DFT results

With ωB97M-V//ωB97X-D3(BJ), we obtain for gaseous Ni(O)H⁻ (triplet, anion of: hydridooxonickel) (remark: the singlet is spin-contaminated, so the true gap is probably about twice this) an electronic energy of the singlet relative to the triplet of 0.52 eV.